Calculated properties

amorphous In-Ga oxide (In:Ga = 2:1), In atom (with a share of the trapped electrons; neighbours O at 2.18, 2.24, 2.25 and 2.36 Å; nearest metal In at 3.08 Å; 1.6 Å from the defect) at an O vacancy holding one H (charge -1; as H on metal; the missing O was bonded to 2 In and 2 Ga; nearest metals In at 1.6 Å, In at 2.0 Å, Ga at 2.2 Å, Ga at 3.0 Å and Ga at 3.3 Å) by r2SCAN (remark: not checked against measurements; a learned potential made the glass; it may ionize in a larger cell; metals trap two of the electrons, and in HSE06 such forms are almost never as stable as charge +1; includes a lasting rearrangement of the glass; without the cell's charged background, about 0.2 eV higher per unit of positive charge; with the core hole its sign may differ) => In 1s binding energy shift without final-state effects, relative to the In average in the defect-free film 0.03 eV, In 1s binding energy shift in the initial-state approximation, relative to the same atom without the defect 0.12 eV
rutile SnO2 in P42/mnm, Sb on Sn's site next to Zn on Sn's site, charge 0, spin 1/2, about Cs symmetry, nucleus: Sn with 6 O at 2.06 to 2.08 Å, 4.8 Å from the atom with the most spin, mean of 2 alike by r²SCAN on HSE06 geometries (remark: the isotropic part lacks core polarization) => Fermi contact term of the ¹¹⁹Sn hyperfine interaction 21.8 MHz, ¹¹⁹Sn dipolar hyperfine coupling T (A∥ = a_iso + 2T) -0.57 MHz
rhombohedral LaAlO3 in R-3c, Hf on Al's site next to N on O's site, charge 0, atom: N with 1 Al at 1.86 Å, 1 Hf at 1.98 Å and 4 La at 2.51 to 2.91 Å, part of the defect by r²SCAN ΔSCF (remark: such values missed their lab check) => N 1s BE shift referenced to the nitrogen-on-oxygen defect with charge -1 0.44 eV, initial-state contribution to the N 1s core-level shift relative to substitutional N on the O site in charge state -1 0.49 eV, core-hole screening contribution to the N 1s binding-energy shift with respect to substitutional N_O with charge -1 -0.05 eV
splitting of the silicon–oxygen bond in Si(OH)3-OH by an F⁻ ion in water, 4 extra explicit H2O, [etchant] = 1 M, associative alternative to the lowest pathway found by ωB97M-V/C-PCM//B3LYP-D4 (remark: this method missed its lab check) => Gibbs free energy of activation ΔG‡ at 25 °C for the greatest climb from the reactants or any previously reached minimum 70.3 kJ mol⁻¹